bare W(110) versus amorphous Si3N4 with 4.3 NH2 and 4.3 NH per nm², initial uptake of HfI4 after the inhibitor acetylacetone (enol) (100 Pa; a full layer wherever it stays), precursor at 10 Pa by transition-state theory on r2SCAN+rVV10 (no better than guessing on published processes) (remark: this method missed its lab check on sticking probabilities; first steps on ideal surfaces, not a film's selectivity; one patch of a glass that a learned potential made; the slab has a lower form; this approach missed its lab check on selectivity; uptake on Si3N4 may be too high) => log10 of the uptake rate on W(110) over that on Si3N4 (150 °C) -17.8